We ran GGA-PBEsol on BeAg2GeTe3Se [P1] ((001) plane strained biaxially by +3%, remaining dimensions unchanged) and found that its elastic strain energy is 16.33 meV per atom and its average in-plane normal stress (+ tensile, − compressive) is 3.086 GPa. We ran PET-OMat-S (machine-learned potential) on MnP-type nickel monosilicide (biaxial ε_∥ = +4.5%, (001) plane) and found that its elastic strain energy is 32.60 meV per atom and its average in-plane normal stress (+ tensile, − compressive) is 8.791 GPa. We ran PET-OMat-S (machine-learned potential) on TiNbRu3Ga [Amm2] (uniaxial [001] strain of +3%) and found that its elastic strain energy is 8.760 meV per atom and its uniaxial normal stress (compression negative) is 6.301 GPa. When Mo4W5 [P-3m1] ([1-100]–[0001] shear strain: +4.5%) is calculated with TM (remark: doubtful), the elastic strain energy is 15.51 meV per atom. We ran r2SCAN meta-GGA on α-germanium nitride (uniaxial [11-20] strain of -2.4%) (remark: doubtful: two programs disagree under PBEsol) and found that its elastic strain energy is 5.787 meV per atom. When powellite (calcium molybdate) (uniaxial [110] strain of -1.5%) is calculated with PET-OMAD-S (machine-learned potential), the elastic strain energy is 0.868 meV per atom and the uniaxial normal stress (compression negative) is -1.471 GPa. We ran r2SCAN meta-GGA on zinc-blende cadmium telluride (uniaxial [111] strain of +0.5%) and found that its elastic strain energy is 0.092 meV per atom and its uniaxial normal stress (compression negative) is 0.260 GPa. When GaAl2P3 [I-4m2] (uniaxial [001] strain of +1.2%) is calculated with GGA-PBEsol, the elastic strain energy is 0.780 meV per atom and the uniaxial normal stress (compression negative) is 1.077 GPa. When rock-salt TaC [Fm-3m] (-1.6% biaxial strain in the (110) plane) is calculated with HSE06 hybrid DFT (remark: doubtful), the elastic strain energy is 13.09 meV per atom. We ran PET-OMAD-S+D3(BJ) (machine-learned potential) on stishovite (silica) (ε = -3% along [100], all other strain components zero) and found that its elastic strain energy is 9.962 meV per atom and its uniaxial normal stress (compression negative) is -14.27 GPa. We ran r²SCAN+D4 on ordered Cd0.5Zn0.5S0.75Te0.25 [R3m] (biaxial ε_∥ = -2%, (0001) plane) and found that its elastic strain energy is 6.488 meV per atom and its average in-plane normal stress (+ tensile, − compressive) is -2.201 GPa. When stannite-type Cu2HgSnSe4 ([001]–[110] shear strain: +1.5%) is calculated with GGA-PBEsol, the elastic strain energy is 0.514 meV per atom and the shear stress is 0.450 GPa. We ran r²SCAN+SOC on Cs3Ag2Cl2Br3 [I4/mmm] (uniaxial [110] strain of -1%) and found that its elastic strain energy is 0.399 meV per atom and its uniaxial normal stress (compression negative) is -0.348 GPa. When ordered In0.5Ga0.5Te [I4/mcm] (ε = -1.5% along [100], all other strain components zero) is calculated with r2SCAN meta-GGA, the elastic strain energy is 1.125 meV per atom and the uniaxial normal stress (compression negative) is -0.589 GPa. We ran PET-OMat-S (machine-learned potential) on Cd4HgS4Te [Imm2] (-1% biaxial strain in the (001) plane) and found that its elastic strain energy is 0.784 meV per atom and its average in-plane normal stress (+ tensile, − compressive) is -0.447 GPa. We ran PET-OMAD-S (machine-learned potential) on ordered In0.25Ga0.75As [Pmm2] ((010) plane strained biaxially by +1%, remaining dimensions unchanged) and found that its elastic strain energy is 2.084 meV per atom and its average in-plane normal stress (+ tensile, − compressive) is 1.368 GPa. When Sr3PbO4 [Amm2] (biaxial ε_∥ = +1.5%, (100) plane) is calculated with GGA-PBEsol, the elastic strain energy is 3.886 meV per atom and the average in-plane normal stress (+ tensile, − compressive) is 2.339 GPa. We ran r2SCAN meta-GGA on Be2CdZn3Te6 [P3m1] (+4.5% shear strain between [1-100] and [11-20]) and found that its elastic strain energy is 4.704 meV per atom and its shear stress is 1.211 GPa. We ran r2SCAN meta-GGA on alpha-cadmium diphosphide (biaxial ε_∥ = -2.4%, (001) plane) and found that its elastic strain energy is 8.831 meV per atom and its average in-plane normal stress (+ tensile, − compressive) is -2.559 GPa. When ScTaO4 [I-4m2] (-0.75% uniaxial strain along [001]) is calculated with OFR2, the elastic strain energy is 0.371 meV per atom and the uniaxial normal stress (compression negative) is -0.975 GPa. We ran r2SCAN meta-GGA on Na3HF2 [Immm] (uniaxial [001] strain of +1.6%) and found that its elastic strain energy is 0.678 meV per atom and its uniaxial normal stress (compression negative) is 1.076 GPa. When Pb4SnS4Se [R-3m] (biaxial ε_∥ = +2%, (0001) plane) is calculated with vdW-DF-cx, the elastic strain energy is 4.824 meV per atom and the average in-plane normal stress (+ tensile, − compressive) is 1.492 GPa. When In4Al2P3Sb3 [P3m1] (ε = +1.6% along [11-20], all other strain components zero) is calculated with r2SCAN meta-GGA, the elastic strain energy is 2.115 meV per atom and the uniaxial normal stress (compression negative) is 1.538 GPa. We ran GGA-PBEsol on WZ indium phosphide ([11-20]–[0001] shear strain: +1.5%) and found that its elastic strain energy is 0.466 meV per atom and its shear stress is 0.400 GPa.